First-principles data

r2SCAN+rVV10 predicts that one tin atom adsorbed on the bare (001) face of β-phase Mo2N (remark: this method missed its lab check on barriers; the slab's magnetism may be an artefact) has a minimum activation energy for surface diffusion by hopping of 1.105 eV.
HSE06//r2SCAN+rVV10 gives a single Ti adatom on a MoSe2 monolayer (remark: the same calculation in r2SCAN+rVV10 missed its lab check on barriers) a minimum activation energy for surface diffusion by hopping of 0.432 eV.
PBEsol gives a single Cu adatom on Al(111) with Cu in a quarter of its top layer (remark: not checked against measurements; the adatom is partly embedded, or the surface buckles under it; the added element's arrangement is assumed) a minimum activation energy for surface diffusion by hopping of 0.931 eV and a surface exchange barrier of 0.314 eV.
r2SCAN+rVV10 predicts that a Cr adatom on Ru(10-10) (remark: this method missed its lab check on barriers; the slab's magnetism may be an artefact) has a minimum activation energy for surface diffusion by hopping of 0.154 eV and an activation energy for adatom hopping in the second easiest direction of 1.022 eV.
rev-vdW-DF2 gives a single sulfur adatom on a bare ZrN(100) surface (remark: the same calculation in r2SCAN+rVV10 missed its lab check on barriers; the program warned about an electronic state) a minimum activation energy for surface diffusion by hopping of 0.217 eV.
RPBE predicts that a single Cl adatom on W(211) (remark: the same calculation in r2SCAN+rVV10 missed its lab check on barriers) has a minimum activation energy for surface diffusion by hopping of 0.361 eV and an activation energy for adatom hopping in the second easiest direction of 1.056 eV.
r2SCAN+rVV10 gives an isolated Ru adatom on Ru-doped Cu(111) (25% substitution in the first layer) (remark: not checked against measurements; a lower site may have been missed; the adatom is metastable, as it's lower once it enters or rearranges the surface; it may sink or react before it hops; functionals disagree on its spin; the slab's magnetism may be an artefact; the added element's arrangement is assumed) a minimum activation energy for surface diffusion by hopping of 0.547 eV and a surface exchange barrier of 1.168 eV.
RPBE gives a F adatom on Zr(0001) (remark: the same calculation in r2SCAN+rVV10 missed its lab check on barriers; the program warned about an electronic state; the slab's magnetism may be an artefact) a minimum activation energy for surface diffusion by hopping of 0.271 eV.